Simulation summary

Task: estimate the transition-state theory on HSE06-D3(BJ)//r²SCAN+rVV10 result for the reaction Mo(CO)5* + H2 → Mo(CO)4(H2)* + CO on amorphous HfO2 (6.7 OH/nm²) after the reaction Mo(CO)6 → Mo(CO)5* + CO (surface cell area 1.19 nm², p = 10 Pa) (remark: not checked against measurements; one patch of a glass that a learned potential made; the ligand could probably leave far faster unaided).
Answer: Arrhenius activation energy at 250 °C, relative to the adsorbed state 1.16 eV, log10 of the first-order rate constant for reaction of the adsorbed species, in s⁻¹, at 250 °C 4.2, log10 of the back-reaction rate constant in s⁻¹ at 250 °C 11.1 and log10 of the reaction probability at 250 °C -9.0

Task: estimate the transition-state theory on optB88-vdW//r²SCAN+rVV10 result for the reaction Ru(tmm)(CO)3 → Ru(tmm)(CO)2* + CO* (Ru(tmm)(CO)3 = tricarbonyl(trimethylenemethane)ruthenium) at a full inhibitor layer of aniline (bound by aniline → C6H6N* + ½ H2; 3.9 per nm²) on clean copper (100) surface (surface cell area 1.01 nm², p = 10 Pa) (remark: not checked against measurements; a surface atom is drawn up, over an unknown barrier; from a constrained structure, not a true saddle; with estimated vibrations).
Answer: Arrhenius activation energy at 250 °C, relative to the adsorbed state 2.28 eV, log10 of the first-order rate constant for reaction of the adsorbed species, in s⁻¹, at 250 °C -9.2, log10 of the back-reaction rate constant in s⁻¹ at 250 °C 11.8 and log10 of the gross forward rate per site in s⁻¹ at 250 °C, not corrected for the reverse reaction -16.2

Task: estimate the RPBE//r²SCAN+rVV10 result for the reaction C2H5S2* → C2H4S + S* + H* at a full inhibitor layer of 1,2-ethanedithiol (bound by ethanedithiol → C2H5S2* + ½ H2; 3.4 per nm²) on bare TiN(100) (1.78 nm² cell) (remark: r2SCAN+rVV10 missed its lab check on layers' densities and losses).
Answer: ΔE‡ 2.48 eV, ΔE_rxn to the adsorbed products 1.66 eV, reaction energy to the separated products 1.34 eV and desorption energy of the gaseous by-product -0.32 eV

Q: What does r²SCAN+rVV10 give for the reaction Ru(tmm)(CO)3 → C7H5O3Ru* + H* (by C-H scission; Ru(tmm)(CO)3 = tricarbonyl(trimethylenemethane)ruthenium) at a full inhibitor layer of phenylphosphonic acid (bound by PhPO3H2 → PC6H6O3* + ½ H2; 1.9 per nm²) on clean ruthenium (0001) surface (1.57 nm² supercell) (remark: the inhibitors move aside, over an unknown barrier)?
A: The d(C–H) of the reacting pair at the TS is 1.54 angstrom, the d(H–Ru) of the reacting pair at the TS is 1.63 angstrom and the d(C–Ru) of the reacting pair at the TS is 2.18 angstrom.

Task: estimate the transition-state theory on rev-vdW-DF2//r²SCAN+rVV10 result for the reaction O-H* + RuCp2 → O-Ru(C5H5)* + CpH (RuCp2 = bis(cyclopentadienyl)ruthenium) on α-cristobalite SiO2(101) surface with a single-silanol density of 4.9 nm⁻² (surface cell area 1.63 nm², p = 10 Pa) (remark: not checked against measurements).
Answer: Arrhenius desorption energy E_des of the gaseous product, T = 250 °C 1.63 eV and log10 k_des (k_des in s⁻¹) for the gaseous product at 250 °C 3.0

Task: estimate the transition-state theory on rev-vdW-DF2//r²SCAN+rVV10 result for the reaction C6H6N* + H2 → aniline + H* at a full inhibitor layer of aniline (bound by aniline → C6H6N* + ½ H2; 2.7 per nm²) on clean tungsten (110) surface (surface cell area 1.48 nm², p = 10 Pa) (remark: r2SCAN+rVV10 missed its lab check on layers' densities and losses; the loss may only thin the layer).
Answer: log10 of the net rate per site in s⁻¹ at 150 °C, for this reaction in the absence of competing ones -19.5, log10 of the net rate per site in s⁻¹ at 250 °C, for this reaction in the absence of competing ones -12.0, log10 of the net rate per site in s⁻¹ at 350 °C, for this reaction in the absence of competing ones -7.7 and log10 of the net rate per site in s⁻¹ at 450 °C, for this reaction in the absence of competing ones -5.4

Task: estimate the r²SCAN+rVV10 result for the reaction Hf(MeCp)2Me2 → Hf(MeCp)Me2* + MeCp* (Hf(MeCp)2Me2 = dimethylbis(methylcyclopentadienyl)hafnium) on clean molybdenum (110) surface (1.12 nm² supercell) (remark: this method missed its lab check on barriers; a higher saddle may lie on the way; crowded by its periodic images; the saddle covers only part of the step; the saddle may be that of another motion).
Answer: apparent activation energy relative to the separated reactants -2.36 eV and highest barrier measured from an on-path minimum 0.16 eV